Computed values

At the r2SCAN+rVV10 level, monoclinic Ga6P3SbAs2 (space group Cm) shows a volume of 22.1 Å³/atom. At the DFT-r2SCAN level, HfTiSn2C4 (space group P3m1) (-1% biaxial strain in the (11-20) plane) shows a volume of 15.2 Å³/atom. At the PET-OMAD-S (machine-learned potential) level, tetragonal In2Ga2AsSb3 (space group P-4m2) shows a volume of 29.9 Å³/atom. At the r2SCAN+rVV10 level, tetragonal LaCoSb2 (space group P4/nmm) shows a volume of 24.3 Å³/atom. According to PET-OMat-S (machine-learned potential), orthorhombic CdBe4S2Se3 (space group Imm2) (-1.5% strain applied along the [010] axis) has a volume of 18.0 Å³/atom. At the DFT-r2SCAN level, tetragonal Ti2CuGe (space group P4/mmm) (under biaxial strain of -0.5% in the (001) plane) shows a volume of 14.6 Å³/atom. At the r2SCAN+D3(BJ) level, PSF3 (space group Pmn21) (at 1.5 GPa) shows a volume of 16.2 Å³/atom. According to DFT-r2SCAN, orthorhombic Ca2Ga2O5 (space group Fmmm) has a volume of 12.2 Å³/atom. According to DFT-HSE06, tetragonal Ga4SbAsBi2 (space group I-4) has a volume of 28.7 Å³/atom. At the LAK level, V2CP MAX phase (space group P6_3/mmc) shows a volume of 11.3 Å³/atom. At the DFT (LDA) level, Al4GaN3O3 (space group Pmm2) shows a volume of 11.3 Å³/atom. According to DFT-r2SCAN, Mg2HgZn5Se8 (space group P3m1) (+1.5% uniaxial strain along [11-20]) has a volume of 24.5 Å³/atom.